1. CaBeAlPN4 (space group P31): r²SCAN ion-clamped dielectric constant (r²SCAN) 4.53
2. ordered Rb₀.₂₅K₀.₇₅Cu₃Se₂ (space group P-3m1): r²SCAN ion-clamped dielectric constant (r²SCAN) 5.58
3. RbScF₄ (space group Pmmn): r²SCAN ion-clamped dielectric constant (r²SCAN) 2.17
4. Zn₃Se₂S (space group Cmc2₁): r²SCAN ion-clamped dielectric constant (r²SCAN) 5.99
5. SrCa₂Al₂N₄ (space group Pnna): r²SCAN ion-clamped dielectric constant (r²SCAN) 4.96
6. CuZn₂GaTe₄ (space group I-42m): r²SCAN ion-clamped dielectric constant (r²SCAN) 9.38
7. TlHg3TiTa3O14 (space group R-3m): r²SCAN ion-clamped dielectric constant (r²SCAN) 6.77
8. Hg₂SbF₆ (space group P-1): r²SCAN ion-clamped dielectric constant (r²SCAN) 11.57